Computed values

Compound	System	Functional	Remark	Result
product complex formed when Zr(N(CH₃)₂)4 is protonolyzed by HCOOH in the gas phase to Zr(N(CH₃)₂)3(HCOO) and HN(CH₃)₂	total electron spin 0	ωB97X-D3(BJ)	-	entropy difference ΔS vs. free reactants (298 K, 1 bar) -187.0 J/(mol K); sum of Hirshfeld atomic charges Σq over the fragment from reactant 1 0.15 e
OH⁻-driven cleavage of the Si-O linkage of Si(OH)₃-OH in water	2 additional explicit water molecules, 1 M etchant, associative mechanism	LC-ωPBE-D3(BJ)/SMD//B3LYP-D4	this method missed its lab check; the change with temperature is unreliable	decadic logarithm of the Eyring–Polanyi rate per bond in s⁻¹ at 80 °C with etchant at 1 mol dm⁻³ 5.8